Calculated properties

formula & space group & system & functional & result \\
\hline
LiCa$_3$Ni$_8$O$_{16}$ (3 0 $\bar{2}$) & #6 & - & r2SCAN & surface energy per unit area 1.5 J/m^2 \\
TiSn$_3$O$_8$ & #65 & - & DD-r²SCANH with spin-orbit coupling & lowest direct band-to-band transition energy minus band gap in DD-r2SCANH 0.22 eV \\
Ca$_3$SnTe$_4$ & #166 & - & HSE06 & computed band gap E$_g$ 1.9 eV \\
AcTaO$_4$ & #14 & - & r2SCAN & formation enthalpy -3.4 eV atom⁻¹ \\
Ge$_3$SiS$_8$ & #1 & - & optB86b-vdW & magnetic moment per atom 0.0 μB/atom \\
ScNb$_3$O$_6$ & #193 & - & r²SCANh & formation enthalpy -3.0 eV atom⁻¹ \\
LaCuO3 & P21/c & (011) surface & r²SCAN+U & surface energy per unit area 0.8 J/m^2 \\
CsGaSb4 & Pnma & - & r2SCAN & compression modulus 24 GPa \\